{"compound": "Hf2NP", "space_group": "R-3m, No. 166", "method": "PBE", "density of states N(E) averaged over approximately E_F ± 0.2 eV [states/eV per atom]": 0.228, "Fermi velocity averaged over the Fermi surface [10⁵ m/s]": 4.122}